Calculated properties

ordered Cd0.875Zn0.125Te [F-43m], Te-on-Zn antisite defect by r2SCAN+rVV10 with HSE06 band edges → no. of unpaired e⁻ (charge +2) 0.00, no. of unpaired e⁻ (charge +1) 1, no. of unpaired e⁻ (charge 0) 0.00, no. of unpaired e⁻ (charge -1) 1, no. of unpaired e⁻ (charge -2) 0.00
strontium copper antimonide (SrCu2Sb2) [P4/nmm], (112) surface, terminated by CuSb over Sr2Cu2Sb2 by r²SCAN → electron work function 4.0 eV
Ag3Cu3P2S8 [P1], Ag-on-Cu antisite defect, 1a site (0.49, 0.84, 0.25), most favorable growth conditions for the defect by r2SCAN with HSE06 band edges → ΔHf (EF = E_VBM + Eg/2) 0.03 eV
strontium germanate [P-1], Cl at the O position, 2i, frac. coords. 0.42 0.1 0.84, growth conditions minimizing the defect's E_form by r2SCAN with HSE06 band edges → formation energy at the VBM for charge state +1 -1.45 eV, formation energy at the VBM for charge state 0 2.83 eV, formation energy at the VBM for charge state -1 6.28 eV
TlRe3Se4Cl2 [P-1], O at the Cl position, 2i, frac. coords. 0.08 0.92 0.24, growth conditions minimizing the defect's E_form by r2SCAN+rVV10 with HSE06 band edges (remark: further charges may be stable) → ΔHf (EF = E_VBM + Eg/2) 1.03 eV
yttrium iron silicide (YFe4Si) [Cmmm], (010) surface, terminated by Fe over 2 Fe and, on the other side, terminated by YSi over Fe by r²SCAN → mean surface energy γ 1.78 J m⁻², average isotropic surface stress (positive = tensile) 1.5 N/m
Nb3TeI7 [P3m1], H interstitial by HSE → trap level Et − Ev (+1/0) 0.53 eV, donor ionization energy (+1/0) 0.64 eV
K2Mg2AsP [P4mm], As-on-P antisite defect, under the most favorable growth conditions for the defect by r2SCAN+rVV10 with HSE06 band edges → ΔHf (EF = E_VBM + Eg/2) -0.03 eV
2H-tungsten diselenide [P6_3/mmc], Sb at the W position by HSE → zero-phonon line for electron capture in charge state 0 0.97 eV, relaxation energy for electron capture in charge state 0 0.05 eV, Eem (radiative e⁻ capture, initial charge 0) 0.92 eV, emission linewidth at room temperature for electron capture by the 0 charge state 0.12 eV
lithium niobite (10-11) surface [P6_3/mmc], terminated by half a layer of Li over Nb, from the bulk band edges by HSE → electron affinity 1.3 eV
NaW2O5(AsO4) [P2_12_12_1], hole self-trapping by r²SCAN → polaron binding energy 0.70 eV, energy level above the valence band maximum 2.07 eV, structural distortion energy ΔE_dist 1.37 eV, hopping energy barrier E_hop 0.26 eV
rubidium gallium chromium oxide (RbGaCr2O8) [C2/m], F at the O position, Wyckoff position 4i (0.32, 0, 0.88) by r2SCAN with HSE06 band edges (remark: further charges may be stable) → trap level Et − Ev (+1/0) 2.27 eV, donor ionization energy (+1/0) 1.49 eV
half-Heusler MgNiBi (100) surface [F-43m], terminated by half a layer of Ni over MgBi by r²SCAN → surface energy σ 1.1 J m⁻²
rock-salt titanium nitride, migration of the Pd_Ti–V_Ti pair by r²SCAN → migration barrier for 3D percolation 2.92 eV, energy of the highest-lying transition state in which the impurity atom moves 0.43 eV
Ba6RhIr [C2/m] by r2SCAN+rVV10 → geometric thickness of one layer (without vdW radii) 4.08 Å, layer-to-layer distance in the crystal 6.74 Å, shortest distance between atoms in adjacent layers 4.65 Å
α-lead(II) oxide, Tb at the Pb position by r2SCAN+rVV10 with HSE06 band edges (remark: further charges may be stable) → number of unpaired electrons outside 4f shells in charge state +1 0.00, number of unpaired electrons outside 4f shells in charge state 0 1